{"compound": "cyclo[C(CH2)CHCCHCH] on ZrAl3(110) (D0₂₃ phase), Al-terminated", "method": "rev-vdW-DF2", "remark": "this method missed its lab check", "formation energy referenced to gas-phase CH4 and H2 [eV]": 6.41}
{"compound": "Me-amd adsorbed on Ru(10-15) precovered with 23.6 B per nm²", "system": "1.69 nm² cell, Me-amd: N,N'-dimethylacetamidinate", "method": "RPBE//rev-vdW-DF2", "remark": "the same calculation in rev-vdW-DF2 missed its lab check on clean surfaces; the search may have missed a lower arrangement of the layer", "energy of formation from CH4(g), NH3(g) and H2(g) [eV]": 3.01}